Simulation summary

| crystal | space group | system | functional | remark | result |
|---|---|---|---|---|---|
| VNbO4 | P21/c | - | PBEsol | - | density of states within about 0.4 eV of the Fermi level 0.442 states/eV per atom; spin polarisation near the Fermi level 70.44 %; largest spin moment on one atom 1.297 μB |
| sodium trifluorozincate | Pnma | - | GLLB-SC | - | calculated smallest direct gap 7.289 eV |
| TiNiGe | Pnma | (010) surface, 7.5 Å film | PBEsol | doubtful: it includes the strain energy of another functional's geometry | surface energy 2.59 J/m² |
| YCo2Ge2 | I4/mmm | (100) slab, 7.8 Å thin film | PET-OMat-S (machine-learned potential) | - | surface energy 1.65 J/m² |
| KRbSr2Cl6 | Cmmm | - | PBE | - | electron effective mass 0.45 electron masses |
| W2Mo2Se7Te | Cm | neutral Mo-on-Se antisite (site 1 of 7), 24-atom cell | HSE06 | - | calculated widest gap near the Fermi level 0.945 eV; calculated gap between filled and empty levels 0.945 eV; net spin moment of the cell 2 μB; largest spin moment on one atom 2.056 μB |
| ordered Sc0.5Ga0.25Al0.25N | P4/mmm | (110) slab, 8.7 Å thin film | PBE | doubtful: it includes the strain energy of another functional's geometry | surface energy 0.85 J/m² |
| TiMoN | I-4m2 | (100) surface, 6.4 Å film | LDA | - | density of states within about 0.2 eV of the Fermi level 0.888 states/eV per atom |